DFT results

Crystal, Space group, Case, Theory, Remark, Result
ruthenium silicide RuSi, Pm-3m, "free-standing 0.57 nm diameter [100] nanowire, 6 atoms per repeat, as Ru3Si3", r2SCAN meta-GGA, not checked against measurements, excess energy with respect to bulk at 0 K 1.338 eV atom⁻¹; effective surface energy γ_eff at 0 K (excess energy per nominal area) 2.46 J/m^2
Si, -, "Fe interstitial defect complexed with substitutional In, charge +1, spin 2, about Cs symmetry, nucleus: Si with 4 Si at 2.35 to 2.40 Å and 1 Fe at 2.74 Å, 2.74 Å from the atom with the most spin, mean of 2 alike", r²SCAN on HSE06 geometries, the isotropic part lacks core polarization, ²⁹Si a_iso -4.77 MHz; axial spin-dipolar term b of the ²⁹Si A-tensor (A∥ = a_iso + 2b) -1.03 MHz
non-crystalline In–Ga–Zn oxide with [In]:[Ga]:[Zn] = 5:1:6, -, "Zn atom (neighbours O at 1.91, 1.91 and 2.05 Å; nearest metal Zn at 2.87 Å; 1.92 Å from the defect) with the most spin in its sphere at an O vacancy (charge +1; the missing O was bonded to 1 In and 2 Zn; nearest metals Zn at 1.9 Å, Zn at 1.9 Å, In at 2.3 Å, Zn at 2.8 Å and Zn at 3.1 Å)", HSE06 on r²SCAN geometries, a learned potential made the glass; it may ionize in a larger cell; this form is never the stable one in HSE06, atomic s spin population ρ_s in the PAW sphere 0.038 electrons; α minus β p-electron population in the atom's PAW sphere 0.041 electrons; spin-up minus spin-down d occupation in the atom's PAW sphere 0.011 electrons
O-atom loss on electron ionization of gaseous OAc (products: CH3CO⁺ + O + 2 e⁻), -, parent molecule: the neutral radical of the acetato ligand, PBE0-D3(BJ)//ωB97X-D3(BJ), not checked against measurements, "E_th (thermochemical, 0 K) 11.55 eV"
tungsten oxide WO3, P21/c, "S at the O position, on the 4e site with 2 W neighbours at a mean 1.97 Å", r2SCAN meta-GGA, -, minimum S–O interatomic distance in charge state +6 1.56 Å; displacement of S from the lattice site in charge state +6 2.09 Å; minimum S–O interatomic distance in charge state +4 1.64 Å; displacement of S from the lattice site in charge state +4 1.73 Å; minimum S–W interatomic distance in charge state 0 2.17 Å; displacement of S from the lattice site in charge state 0 0.66 Å
interstitial O in amorphous In-Ga-O with an In/Ga atomic ratio of 1/5, -, mean over sites, HSE06 (relaxed in HSE06), "a learned potential made the glass; not checked against measurements, and a related check on crystals missed", acceptor level (0/-1) below E_c 0.98 eV; double acceptor level (-1/-2) below E_c 1.77 eV; transition level (0/-2) above E_v 1.77 eV; acceptor ionization energy (0/-1) 2.17 eV; double acceptor level (-1/-2) above E_v 1.38 eV
molybdenum nitride Mo2N, I41/amd, "Ru diffusing by the vacancy mechanism, on Mo's site, paired with a vacancy of Mo", r2SCAN meta-GGA, -, Bader charge of Ru in the lowest-energy configuration -0.58 e; magnetic moment of Ru in the lowest-energy state 0.0 μ_B; ΔV_rel (ground state) -3.2 Å3; closest Ru-N contact in the lowest-energy structure 2.09 Å
indium gallium zinc oxide InGaZnO4, P2/m, "Ga vacancy complexed with W at the In position, Ga and Zn ordered in rows, charge +1, spin 1/2, on the In site with 6 O at a mean 2.19 Å, about C1 symmetry, nucleus: In with 6 O at 2.14 to 2.21 Å, 4.85 Å from the atom with the most spin", DD-PBE0 on HSE06 geometries, not fully relaxed, C_Q(¹¹⁵In) 207 MHz; net unpaired spin inside the atomic Voronoi polyhedron 0.000 electrons